Simulation summary

Cd₅SSeTe₃ [Cm] by r2SCAN meta-GGA => theoretical smallest direct gap 0.815 eV
CuInGe$_{2}$O$_{6}$ [R3] by DFT-LDA (remark: doubtful: it includes the strain energy of another functional's geometry) => energy of formation -1.74 eV per atom
In2Te3 [Fddd] by HSE06 hybrid DFT => theoretical band gap 0.00 eV [experiment: In2Te3 (α, F-43m): band gap 1.1 eV (298 K)]
MnTaMoIr [P4/nmm] by PET-OMat-S (machine-learned potential) => volume 15.4 Å³ per atom
NiAgCu$_{2}$ [P2/m], ε$_{biax}$ = +1% in the (100) plane by SOGGA => density of states within about 0.2 eV of the Fermi level 0.511 states/eV per atom, mean Fermi velocity 5.085 10⁵ m/s, energy relative to the unstrained cell 2.099 meV/atom, mean in-plane stress, positive in tension 2.939 GPa
Zn$_{2}$HgSe$_{2}$Te [Cm] by optPBE-vdW => energy of formation -0.44 eV per atom
CaYLi$_{2}$Pb$_{2}$ [P$\bar{3}$m1] by DFT (PBEsol) (remark: without LO-TO splitting) => top optical phonon 380 cm⁻¹
Nb$_{5}$Ir [Cmmm], at 4 GPa by SCAN => density of states within about 0.2 eV of the Fermi level 0.547 states/eV per atom